amorphous SiO2 with 4.1 OH/nm², band of the rock of CH3 bonded to N (the 2nd highest in wavenumber of 3 such; one mode per cell) at the reacting site before the step O-H* + (O)2Hf(C5H5)(NMe2)* → (O)3Hf(C5H5)* + HNMe2 (earlier: HfCp(NMe2)3 binds at O-H and loses NMe2 as HNMe2, then the grafted group loses NMe2 as HNMe2 to another O-H), lateral cell size 1.5 nm² / rev-vdW-DF2 (remark: such values missed their lab check in r2SCAN+rVV10; one small patch, and a learned potential made the glass) / harmonic wavenumber: 1111 cm-1